[RPBE//rev-vdW-DF2] atomic C adsorbed on Al/Ni-terminated NiAl(110) precovered with 8.5 CO per nm², 0.94 nm² cell (remark: the same calculation in rev-vdW-DF2 missed its lab check on clean surfaces; the surface itself rearranges): energy of formation from CH4(g) and H2(g) = 3.52 eV, change in adsorption energy relative to the clean surface (positive = weaker binding) = 1.12 eV
[HSE06 on r²SCAN geometries] amorphous In-Ga oxide (In:Ga = 1:5), Ga atom (bonded to 4 O; 2.46 Å from the defect) at interstitial H (charge +1; as a hydroxyl; nearest metals Ga at 2.5 Å, Ga at 2.5 Å, Ga at 2.7 Å, Ga at 2.8 Å and Ga at 3.1 Å) (remark: such values missed their lab check; a learned potential made the glass): nuclear quadrupole coupling constant C_Q of ⁷¹Ga = -17.3 MHz
[RPBE//rev-vdW-DF2] adlayer of CH3O on the Al-terminated (110) surface of Al3Ta, 1.4 nm² cell (remark: not checked against measurements; the surface itself rearranges; lies above a mixture of thinner and denser layers in rev-vdW-DF2): average formation energy ΔE_form per adsorbed species at 12.2 adsorbates/nm², with gaseous CH4, H2O and H2 as references = 1.08 eV
[RPBE on rescaled rev-vdW-DF2 geometries] Ti in place of one Si atom in the top plane of the Si/Ti-terminated Ti5Si3(0001) surface (remark: the same calculation in rev-vdW-DF2 missed its lab check on pure metals): formation energy of substitutional Ti on the Si site (referenced to the elemental solids) = 2.62 eV, solute segregation energy (zero at the corresponding site 5.1 Å deep, negative where this site is more stable) = -0.38 eV
[r²SCAN-D4//PBE0-D3(BJ)] gas-phase reaction Bi(NEtMe)3 → BiH(NEtMe)2 + MeN=CHMe (remark: not checked against measurements): heat of reaction at 298 K (ΔH, negative if exothermic) = 80.8 kJ mol⁻¹
[r²SCAN] Σ39 (752)[-111] symmetric tilt grain boundary in fcc Rh: maximum interstitial hole radius (hole center to nearest nucleus) = 2.22 Å
[r²SCAN] oxygen vacancy occupied by one hydrogen atom in amorphous InGaZnO4 (quench rate 270 K/ps), mean over sites (remark: a learned potential made the glass; not checked against measurements): reaction energy per H atom for vacancy filling by H2 gas (negative if favourable), vacancy charge 0 empty and +1 filled, E_F at the conduction band minimum = -0.65 eV, reaction energy per H atom for vacancy filling by H2 gas (negative if favourable), vacancy charge +2 empty and +1 filled, E_F at the conduction band minimum = -0.41 eV
[r²SCAN+rVV10] pristine W(110), reaction Mo(C6H6)2 → C12H11Mo* + H* (by C-H scission) at a full inhibitor layer of (dimethylamino)trimethylsilane (bound by SiMe3(NMe2) → SiC5H14N* + ½ H2; 2.0 per nm²), less one molecule per cell,, 1.48 nm² cell: length of the reacting C–H bond in the transition-state structure = 1.44 Å, length of the reacting H–W bond in the transition-state structure = 1.85 Å, length of the reacting C–W bond in the transition-state structure = 2.14 Å
[PBE0-D3(BJ) on r²SCAN+rVV10 geometries] OSG network (SiCOH) of composition Si27C18O45H54 with 1.5 silicon atoms per CH3 group, reaction Si-CH3 + HF → Si-F + CH4 of one molecule with one Si-CH3 bond, at one 1.83 Å bond picked as typical, with the attacked Si bonded to 3 O and 1 C, and the leaving C to 3 H and 1 Si at angles of 110°, 110° and 113° to the bond (remark: barely checked against measurements; the glass is a bond-switching model; probably about 0.2 eV too low, to judge by coupled cluster on molecules): TS energy (relative to the isolated molecule and bare glass) = 1.53 eV, E_act with respect to the molecule's most favorable state next to the bond = 1.96 eV
[rev-vdW-DF2] bilayer of H-MoSTe (Te-Mo-S from the bottom) on WSe2 midway between AbA BcB and AbA CaC stacking, sites lettered from the bottom, anions in capitals, strained to a common lattice (remark: not checked against measurements): potential step ΔV (upper minus lower vacuum) = -1371.3 mV
[r²SCAN on r²SCAN+rVV10 geometries] bare Mo(110) surface, surface Mo atom (bonded to 10 Mo, and to Cl of the adsorbate; level with the adsorbate-free surface's top heavy atom; one of 5 alike) beside the adsorbed product of the step TiCl4 → TiCl3* + Cl*, coverage 0.89 per nm² (remark: the product may have lower forms): Bader effective charge of molybdenum in the ground state = 0.07 e, final-state partial charge on Mo from Bader analysis, including the charge of the core hole = -0.35 e, initial-state ΔBE(Mo 3d5/2) range across like atoms (max − min) = 0.06 eV
[LDA] polar o-ZrO2 with 6.25% of the cations replaced by Ce, (111) film at +3% biaxial strain, one quasi-random Zr30Ce2O64 cell (remark: not checked against measurements): orientationally averaged static dielectric constant, clamped cell = 32.6, through-thickness static dielectric constant at fixed strain = 33.3, mean high-frequency relative permittivity = 5.64, static dielectric constant along the long a axis at fixed strain = 24.0, strain-clamped static dielectric constant ε_bb = 33.7, polar-axis (c) static dielectric constant, strain-clamped = 40.2
[r²SCAN-D4//PBE0-D3(BJ)] gas-phase reaction Pd(dmamp)2 → Pd(dmamp) + dmamp, dmamp: 1-dimethylamino-2-methyl-2-propoxo (remark: not checked against measurements): bond dissociation energy at 298 K (as an enthalpy) = 394.7 kJ mol⁻¹
[CCSD(T)//ωB97X-D3(BJ)] fragmentation of gaseous NiO(OH) into NiO and OH⁻ upon electron capture (remark: not checked against measurements): thermochemical threshold at 0 K = 1.52 eV
[PBEsol] polar orthorhombic (Pca21) HfO2 with Al on 6.25% of the cation sites and compensating vacancies on 1.56% of the O sites, clamped to the polar phase's (111) plane at -2% biaxial strain, in its own lowest orientation, one quasi-random Hf30Al2O63 cell (remark: not checked against measurements; the polar phase is strongly distorted; the best-oriented polar phase is strongly distorted): energy above the polar Pca2_1 film = 0.0 meV per formula unit
[harmonic transition-state theory on r²SCAN+rVV10//rev-vdW-DF2] dissociation of adsorbed cyclo[C(CH2CH3)CH2CH2CH2CH2] into cyclo[C(CH2CH3)CH2CH2CH2CH]* and H* on Al/Co-terminated CoAl(110) (remark: the same calculation in rev-vdW-DF2 missed its lab check on barriers; no saddle, as the path falls straight to the products; the slab's lower magnetic state isn't used): log10(k_f/s⁻¹) at 200 °C = 13.0, log10(k_f/s⁻¹) at 300 °C = 13.1, log10(k_f/s⁻¹) at 400 °C = 13.1, log10 of the reverse rate coefficient in s⁻¹ per surface site at 300 °C, for unit coverages of the reacting species = 2.3